Simulation summary

With r2SCAN+rVV10, we obtain for a Mo atom (in ClMoO2; bonded to 2 O and Cl, and to O of the surface) of reacted MoO2Cl2 (split into ClMoO2 (on O and Y) and Cl (on Y)) on fluorinated (111) surface of cubic bixbyite Y$_2$O$_3$ with 3.1 bridging F atoms per nm² (coverage = 0.52/nm2) (remark: other products may be lower) a shortest bond length Mo-O of 1.68 Å, a longest bond length Mo-O of 1.72 Å, a bond length Mo-Cl of 2.25 Å, a bond length Mo-O (to the surface) of 1.82 Å and a height above the adsorbate-free surface's top heavy atom of 1.5 Å. With r2SCAN+rVV10, we obtain for a surface Mo atom (bonded to 2 O and 10 Mo, and to O of the adsorbate; 1.0 Å below the adsorbate-free surface's top heavy atom) beside reacted Hf(OtBu)4 (split into C12H27HfO3 (on O) and C4H9O (on Mo)) on Mo(110), with half a layer of O in threefold hollows (2×1) (coverage 0.55 per nm²) (remark: other products may be lower) a shortest bond length Mo-O of 2.06 Å, a longest bond length Mo-O of 2.09 Å, a shortest bond length Mo-Mo of 2.57 Å, a longest bond length Mo-Mo of 3.25 Å and a bond length Mo-O (to the adsorbate) of 2.13 Å.